Simulation summary

The (110) surface of Cu3SbTe4 (I-42m) was studied in r²SCAN+rVV10, where its surface energy γ equals 0.4 J m⁻².